compound	case	functional	work function (12.1 per nm²) [eV]	mean Bader charge per adsorbate (12.1 per nm²) [e]
adlayer of atomic Si on Si-terminated tetragonal WSi2(112)	slab area 1.24 × 10⁻¹⁴ cm² per cell	rev-vdW-DF2	5.06	0.04